Simulation summary

Within DFT (PBEsol), a neutral missing Mg atom (site 1 of 2) in Mg4ZnO5 (R-3m, rhombohedral) (40-atom cell, from the pure elements) is found to have a formation energy of 7.86 eV.
Within SevenNet-l3i5 (machine-learned potential), a neutral missing O atom (site 3 of 3) in Ruddlesden–Popper Sr3Ti2O7 (I4/mmm, tetragonal) (24-atom cell, from the pure elements) is found to have a formation energy of 5.86 eV.
A neutral missing Si atom (site 1 of 6) in Ge2Si3 (Imm2, orthorhombic) (30-atom cell, Ge-rich) was studied in DFT (PBEsol) (remark: doubtful: it includes the strain energy of another functional's geometry), where its formation energy equals 3.59 eV.
Within MACE-MPA-0 (machine-learned potential), a neutral missing O atom (next to 2 Al, 1 Ga and 1 Mg) in Mg2GaAl3O8 (C2/m, monoclinic) (28-atom cell, from the pure elements) is found to have a formation energy of 6.50 eV.
Within vdW-DF, a neutral missing N atom (next to 6 Sc) in Sc3InN4 (P4/mmm, tetragonal) (32-atom cell, from the pure elements) (remark: doubtful: it includes the strain energy of another functional's geometry) is found to have a formation energy of 4.42 eV.
Within DFT (PBE), a neutral S vacancy in Hf2S (P63/mmc) (24-atom cell, Hf-rich) is found to have a formation energy of 1.00 eV.
A neutral Mo interstitial in α-MoCl3 (C2/m, monoclinic) (32-atom cell, Cl-rich) was studied in PET-OMat-S (machine-learned potential) (remark: doubtful: it includes the strain energy of another functional's geometry), where its formation energy equals 6.84 eV.
Within PET-OMAD-S (machine-learned potential), a neutral missing Zr atom (site 1 of 2) in Hf2Zr3N5 (C2/m, monoclinic) (30-atom cell, from the pure elements) is found to have a formation energy of 2.93 eV.
A neutral Zn antisite on the Ti site in B2 TiZn (Pm-3m, cubic) (32-atom cell, Zn-rich) was studied in WC (remark: doubtful: it includes the strain energy of another functional's geometry), where its formation energy equals 0.17 eV.
A neutral missing C atom (site 1 of 3) in Ta3Nb2C5 (C2/m, monoclinic) (30-atom cell, from the pure elements) was studied in DFT-LDA, where its formation energy equals 0.38 eV.
A neutral missing Te atom (next to 2 Ga and 1 V) in GaVTe4 (P2/m, monoclinic) (24-atom cell, from the pure elements) was studied in PBE+D3(BJ), where its formation energy equals 1.11 eV.
A neutral P interstitial in TaNb3P4 (P1) (24-atom cell, from the pure elements) was studied in DFT (PBEsol), where its formation energy equals 3.42 eV.
A neutral missing Ta atom in C15 TaV2 (Fd-3m, cubic) (24-atom cell, Ta-rich) was studied in PET-OMat-S (machine-learned potential), where its formation energy equals 5.17 eV.
Within DFT-LDA, a neutral Ga antisite on the Sb site (next to 3 Ga and 1 In) in InGaSb2 (P1, triclinic) (36-atom cell, from the pure elements) (remark: doubtful: it includes the strain energy of another functional's geometry) is found to have a formation energy of 1.22 eV.
Within DFT (PBE), a neutral missing As atom (site 1 of 4) in Ga2Al3As4Sb (Cm, monoclinic) (30-atom cell, from the pure elements) (remark: doubtful) is found to have a formation energy of 2.96 eV.
A neutral Si antisite on the Pt site (site 1 of 4) in Zr3TiPt4Si4 (Pm, monoclinic) (24-atom cell, from the pure elements) was studied in DFT (PBEsol), where its formation energy equals 2.10 eV.
Within DFT (PBEsol), a neutral Ca interstitial in α-CaF2 (24-atom cell, F-rich) (remark: doubtful: it includes the strain energy of another functional's geometry) is found to have a formation energy of 16.96 eV.
Within DFT-LDA, a neutral missing N atom (next to 3 Al and 1 Ga) in Ga2AlN3 (P63mc, hexagonal) (36-atom cell, from the pure elements) (remark: doubtful: it includes the strain energy of another functional's geometry) is found to have a formation energy of 5.82 eV.
A neutral missing Sb atom (next to 3 Se and 3 Te) in Sb2Se2Te (R3m, rhombohedral) (35-atom cell, from the pure elements) was studied in rev-vdW-DF2, where its formation energy equals 1.92 eV.
Within revPBE+D3(BJ), neutral H in an interstitial position in Al2AsSb (R3m, rhombohedral) (28-atom cell, from the pure elements) (remark: doubtful: it includes the strain energy of another functional's geometry) is found to have a formation energy of 0.83 eV.
A neutral missing Mo atom in TiMo (Cmmm, orthorhombic) (32-atom cell, Mo-rich) was studied in DFT (PBEsol) (remark: doubtful: it includes the strain energy of another functional's geometry), where its formation energy equals 2.74 eV.
A neutral Sb antisite on the I site in Ba2SbI (P3m1, trigonal) (36-atom cell, from the pure elements) was studied in DFT (PBEsol), where its formation energy equals 3.93 eV.
Neutral O in an interstitial position in CdZn2S3 (I-4m2, tetragonal) (30-atom cell, from the pure elements) was studied in DFT (PBEsol), where its formation energy equals 0.03 eV.
Within DFT (PBE), a neutral C interstitial in Si6CGe5 (P3m1) (36-atom cell, from the pure elements) is found to have a formation energy of 3.49 eV.
A neutral missing Au atom in Ta5AuS (F-43m, cubic) (28-atom cell, from the pure elements) was studied in DFT (PBE), where its formation energy equals 2.21 eV.
Within r2SCAN meta-GGA, a neutral Al antisite on the Ga site (site 1 of 2) in InGa2AlSb4 (P1, triclinic) (32-atom cell, from the pure elements) is found to have a formation energy of -0.07 eV.
A neutral missing O atom in alpha-LiFeO2-type LiInO2 (under +1.2% of biaxial strain in the (001) plane, 32-atom cell, from the pure elements) was studied in DFT (PBE) (remark: doubtful: it includes the strain energy of another functional's geometry), where its formation energy equals 3.81 eV.
A neutral missing C atom (site 1 of 4) in Sn5C4Ge (Cm, monoclinic) (30-atom cell, from the pure elements) was studied in r²SCAN+rVV10 (remark: doubtful: a reported test of magnetic order or of stability may not show what is said of it), where its formation energy equals -2.27 eV.
Within DFT (PBEsol), a neutral Zn antisite on the Mg site (site 2 of 3) in Mg3Zn5O8 (P3m1, trigonal) (48-atom cell, from the pure elements) is found to have a formation energy of 2.40 eV.
Within MACE-MPA-0 (machine-learned potential), a neutral missing In atom in InGaN2 (P-4m2, tetragonal) (32-atom cell, from the pure elements) is found to have a formation energy of 5.00 eV.
A neutral Sn antisite on the Si site (site 7 of 11) in SnSi11 (Cm, monoclinic) (36-atom cell, Si-rich) was studied in DFT (PBEsol) (remark: doubtful: it includes the strain energy of another functional's geometry), where its formation energy equals -1.17 eV.
A neutral missing Se atom (site 1 of 4) in Mo4S3Se4Te (Pm, monoclinic) (24-atom cell, from the pure elements) was studied in DFT-LDA (remark: doubtful: it includes the strain energy of another functional's geometry), where its formation energy equals 2.97 eV.